Calculated properties

When TaSi2 on Si(111), with segregated Se is calculated with r2SCAN, the areal energy density of the interface is 1.58 J m-2.

We ran r²SCAN+rVV10 on Pnma MoO3(100) on P21/m HfS3(001) and found that its separation work is 0.24 J m-2, its shortest distance across the interface is 3.16 Å and its dipole-induced potential shift at the interface is 0.50 eV.

We ran r²SCAN+rVV10 on tetragonal TiAlN₂ (001) [rock salt (100)] grown on tetragonal Ba₂ZrO₄ (001) and found that its shortest distance across the interface is 1.86 Å and its dipole-induced potential shift at the interface is 2.43 eV.

When P63/m Ti3Se4(10-10) on Fm-3m AgBr(110) is calculated with r²SCAN+rVV10, the shortest distance across the interface is 2.59 Å and the dipole-induced potential shift at the interface is -1.25 eV.

We ran dielectric-dependent PBE0 on amorphous Ge0.7Si0.3O2 on monolayer WS2 (remark: a learned potential made the glass; this method failed its lab check) and found that its calculated gate dielectric bandgap is 7.447 eV.

We ran r²SCAN+rVV10 with HSE06 band edges on Fm-3m Mg2Ge(110) on R-3m Ba3V2O8(01-12) and found that its VBM of the film relative to the substrate is 4.54 eV and its CBM of the film relative to the substrate is -0.38 eV.

When Fm-3m ScS(100) on C2/m Al2O3(100) is calculated with r²SCAN+rVV10, the shortest distance across the interface is 2.98 Å and the dipole-induced potential shift at the interface is 0.15 eV.

When the ScPt₃/ZnTe (001) interface is calculated with r²SCAN with HSE06 band edges (remark: this method failed its lab check), the φ_Bn is 1.33 eV and the φ_Bp is 0.63 eV.

We ran r²SCAN with HSE06 band edges on Nb on AlGaN2(0001) (remark: this method failed its lab check) and found that its φ_Bn is 1.69 eV and its φ_Bp is 2.50 eV.

When P63/mmc RhTe(10-10) on Ia-3 La2O3(110) is calculated with r²SCAN+rVV10 (remark: this method failed a lab check: work of separation), the separation work is 0.72 J m-2.

When the hydrogen interstitial defect at the interface formed by GaP on the (001) face of silicon (1.69 x 10^14 cm^-2) is calculated with r2SCAN, the energy of segregation from the silicon interior to the interface is -0.06 eV, the segregation energy E_seg from the GaP interior is -0.42 eV and the ΔE for impurity transfer (bulk Si → bulk GaP) is 0.37 eV.

When 1L-PtTe₂ in contact with Ir (110) is calculated with r²SCAN+rVV10 with HSE06 band edges (remark: this method failed a lab check: a barrier's change between two contacts, against spectra), the φ_Bn is 1.048 eV and the φ_Bp is -0.397 eV.

When Pnnm RuSb2(110) on F-43m TiPtSn(110) is calculated with r²SCAN+rVV10 with HSE06 band edges, the VBM of the film relative to the substrate is -0.12 eV and the CBM of the film relative to the substrate is -0.80 eV.

When the Al₀.₄₃₇₅Ga₀.₅₆₂₅N/GaN heterojunction (substrate: GaN(101̄0)) is calculated with HSE06+SOC (remark: this method failed a lab check: barrier for holes), the VBM of the first layer relative to the second layer is -0.261 eV.

We ran HSE06 on Bi substituting for Si at the TiSi(111)/Si(001) interface (1.12 x 10^14 cm^-2) (remark: a lone dopant may differ; an idealized interface; the same calculation in r2SCAN failed its lab check) and found that its energy with respect to the main interfacial site when replacing Si in the silicon interior is 1.30 eV, its energy change on moving the impurity from the main interface site to a substitutional site in the third atomic layer of Si is 0.40 eV, its total energy with the impurity replacing Si in the first atomic layer of Si minus that with it at the main interface site is 0.00 eV and its energy change on moving the impurity from the main interface site to the Si site in the bulk of TiSi is 2.75 eV.

When cubic LaMg (110) grown on tetragonal LuVO₄ (100) is calculated with r²SCAN+rVV10, the shortest distance across the interface is 2.04 Å and the dipole-induced potential shift at the interface is -1.28 eV.

We ran r²SCAN+rVV10 on TaN (101̄1) [P6̄2m] grown on tetragonal BaSrTi₂O₆ (100) [perovskite (110)] and found that its shortest distance across the interface is 1.93 Å and its dipole-induced potential shift at the interface is 0.25 eV.

We ran r²SCAN+rVV10 on 1L-MoTe₂ in contact with graphite and found that its unrelaxed interfacial cleavage energy is 0.319 J m-2, its interlayer distance is 3.676 Å, its contact work function is 4.305 eV and its vacuum level change (sheet-covered minus bare surface) is 0.284 eV.

When Ag on CdSe is measured, the Schottky barrier for electrons is 0.43 eV (300 K, n-type). When cubic Ag (100) deposited on cubic CdSe (100) is calculated with r²SCAN+rVV10 with HSE06 band edges (remark: this method failed a lab check: a barrier's change between two metals on one substrate), the φ_Bn is 0.00 eV and the φ_Bp is 1.39 eV.

We ran r²SCAN+rVV10 on cubic CoGa (110) grown on triclinic Mg₂V₂O₇ (001) (remark: this method failed a lab check: work of separation) and found that its separation work is 0.57 J m-2.

When the NbCr₂/Si (111) interface is calculated with r2SCAN, the areal energy density of the interface is 0.21 J m-2.

We ran r²SCAN+rVV10 with HSE06 band edges on hexagonal TaSi₂ (0001) deposited on rhombohedral MgB₉N (0001) (remark: this method failed a lab check: a barrier's change between two metals on one substrate) and found that its φ_Bn is 1.26 eV and its φ_Bp is 1.09 eV.

We ran r²SCAN+rVV10 with HSE06 band edges on the SnO₂ (100) (rutile type)–Pd (111) interface and found that its φ_Bn is 0.22 eV.

We ran r2SCAN on an a-B₀.₈Al₀.₂O₁.₅/Si gate stack (remark: a learned potential made the glass; this method failed its lab check) and found that its dielectric film density is 1.843 g/cm³ and its optical permittivity of the dielectric is 2.093.